Calculated properties

[r2SCAN] NiPt3Si4 [Pm]: mean nearest-neighbour (NN) distance of nickel for a coordination number of 10 = 2.581 angstrom, mean nearest-neighbour (NN) distance of platinum for a coordination number of 10 = 2.647 angstrom